Calculated properties

r2SCAN+rVV10 gives an N atom (in C10H30N5Ta; bonded to 2 C and Ta, and to Hf of the surface; N-C 1.48 Å, N-Ta 2.70 Å, N-surface Hf 2.25 Å) of reacted Ta(NMe2)5 (split into C8H24N4Ta (on Hf and O) and C2H6N (on Hf)) on clean m-HfO<sub>2</sub>(001) (coverage 0.95 per nm²) (remark: the surface is metastable, as it has a lower form; includes a rearrangement of the slab; other products may be lower) a height above the adsorbate-free surface's top heavy atom of 1.4 Å.
r2SCAN+rVV10 gives a Ti atom (in I3Ti; bonded to 3 I, and to 4 Si and 3 Co of the surface) of reacted TiI4 (split into I3Ti (on Co and Si) and I (on Co and Si)) on bare CoSi2(111), ending in a Si-Co-Si trilayer (coverage 0.91 per nm²) (remark: other products may be lower) a height above the adsorbate-free surface's top heavy atom of 1.2 Å.